Simulation summary

Calculations on the ligand transfer F* + HI → I* + HF, which hands I to a top Zr atom (originally bonded to 5 F and 3 O) on F-covered monoclinic ZrO2(-111), 18.0 F atoms/nm² (1.33 nm² supercell) with r2SCAN+rVV10 (remark: the starting site has a lower form; the surface is metastable, as it has a lower form) yield a QTAIM charge of the reacting Zr atom in the transition state of 2.72 e, a QTAIM charge of the reacting F atom in the transition state of -0.74 e, a QTAIM charge of the reacting H atom in the transition state of 0.76 e and a QTAIM charge of the reacting I atom in the transition state of -0.51 e.